DFT results

InGaZnO4 quenched into the amorphous state at 3 K ps⁻¹, O atom (neighbours Ga at 1.84 Å (which has 4 O), Ga at 1.86 Å (4 O), In at 2.18 Å (5 O)), defect-free, quenched sample 3 by r²SCAN ΔSCF (remark: not checked against measurements; a learned potential made the glass) => O 1s XPS binding energy shift vs. the mean over O atoms in the defect-free film 0.42 eV
amorphous SiO2 film surface with an areal OH density of 4.1/nm², MoO2Cl2 adsorbed on a full inhibitor layer of pivalic acid (bound by tBuCOOH + OH* → C5H9O2* + H2O; 2.8 per nm²), less one molecule per cell,, 1.45 nm² cell by rev-vdW-DF2//r²SCAN+rVV10 (remark: not checked against measurements; one patch of a glass that a learned potential made; the slab has a lower form) => adsorption energy of the intact molecule, negative when bound -0.46 eV
clean Ru(0001) surface, reaction RuCp2 → C10H9Ru* + H* (by C-H scission; RuCp2 = bis(cyclopentadienyl)ruthenium) at a full inhibitor layer of pyridine (bound by pyridine → pyridine*; 2.5 per nm²), 1.57 nm² cell, gas at 10 Pa by transition-state theory on optB88-vdW//r²SCAN+rVV10 (remark: not checked against measurements; assumes that the H is carried off; the inhibitors move aside, over an unknown barrier; with estimated vibrations) => log10 of the net turnover frequency in s⁻¹ at 150 °C, neglecting competing reactions -4.8, log10 of the net turnover frequency in s⁻¹ at 250 °C, neglecting competing reactions -3.9, log10 of the net turnover frequency in s⁻¹ at 350 °C, neglecting competing reactions -3.3